{"compound": "calcium (111)/N-terminated Ti₃AlN (111) (antiperovskite structure) interface", "method": "r2SCAN+rVV10", "work of separation [J m-2]": 2.19, "adhesion energy Wad (capped at twice the metal's surface energy) [J m-2]": 1.12, "equilibrium contact angle [degrees]": 0, "vertical distance across the interface [angstrom]": 1.71}
{"compound": "Sc₃Ti on a hafnium silicate substrate", "method": "r²SCAN", "remark": "a learned potential made the glass", "electrode work function (WF) after interface cleavage [eV]": 3.000, "ideal work of separation with unrelaxed surfaces [J m-2]": 3.591}
{"compound": "Al incorporated on Ga or In sites at the In₀.₂₅Ga₀.₇₅N/GaN(0001) heterojunction interface", "system": "2.85×10¹⁴ cm⁻²", "method": "r²SCAN", "energy for Ga-site substitution in the GaN interior with respect to the main interfacial site [eV]": 0.07, "relative energy for Ga-site substitution in the 5th GaN atomic layer (main interface site taken as zero) [eV]": 0.06, "solute energy measured from the principal interface site (substitutional for Ga, third GaN atomic plane) [eV]": 0.07, "energy with respect to the main interfacial site when replacing gallium in the first atomic layer of GaN [eV]": 0.05, "E(Ga site, 2nd In₀.₂₅Ga₀.₇₅N atomic layer) − E(main interface site) [eV]": 0.00, "energy for Ga-site substitution in the In₀.₂₅Ga₀.₇₅N interior with respect to the main interfacial site [eV]": -0.01}
{"compound": "InP3 on GaP(110)", "method": "r²SCAN", "interfacial energy [J m-2]": 0.71}